DFT results

DFT-r2SCAN predicts that manganese monoboride (MnB) (Cmcm) has an intraband plasma frequency of 3.62 eV, a root-mean-square Fermi velocity of 3.67 ×10⁵ m/s, a ρ0λ product of 15.1 ×10⁻¹⁶ Ω m², a minimum unscreened plasma frequency of 3.13 eV, a ħω_p (max) of 3.88 eV and a product of resistivity and electron mean free path along the most favourable axis of 12.1 ×10⁻¹⁶ Ω m².